formula  space group  method  calculated bandgap [eV]  measured
monoclinic AlCsTe₃  P2₁/c, monoclinic  r2SCAN meta-GGA  1.62  -
monoclinic GaNaGeS₄  P2₁/c, monoclinic  r2SCAN+rVV10  3.05  -
triclinic Ga₈CuAg₇Te₈S₈  P1, triclinic  HSEsol  1.56  -
triclinic InAg₇K₂₄F₄₈  P1̄, triclinic  HSE06 hybrid DFT  2.80  -
tetragonal SnTlKSe₅  I4/mcm, tetragonal  HSE06 hybrid DFT  1.20  -
BaCuScTe3  Cmcm  HSE06 hybrid DFT  0.86  -
tetragonal Ga₅CuSe₈  P4̄2m, tetragonal  DD-RSH-CAM with spin-orbit coupling  1.91  -
monoclinic Al₁₅C₈SbS₈  C2, monoclinic  r2SCANh  0.46  -
rock-salt indium nitride  Fm3̄m, cubic  HSE06 hybrid DFT  1.04  InN (P63mc): band gap 0.7 eV (approximate)
Li24CrNb7O28  P1  r2SCAN meta-GGA  0.56  -
rhombohedral GaZnAsS  R3m, rhombohedral  HSE06 hybrid DFT  1.84  -
monoclinic ZnCu₂GeTe₂S₂  C2, monoclinic  r2SCAN meta-GGA  0.38  -
rhombohedral PbLiF₃  R3c, rhombohedral  HSE06 hybrid DFT  5.67  -
orthorhombic TaBa₃As₃O  Pnma, orthorhombic  DD-r2SCANH with spin-orbit coupling  1.97  -
trirutile Al₂TeO₆  -  r2SCAN+U+rVV10  3.09  -
orthorhombic LaAsTe  Pnma, orthorhombic  HSE06 hybrid DFT  0.43  -